1. Sn7Cu4Ca3 (C2/m): r²SCAN nearest neighbours (Cu–Sn) 2.61 Å, nearest neighbours (Ca–Cu) 3.18 Å, nearest neighbours (Ca–Sn) 3.20 Å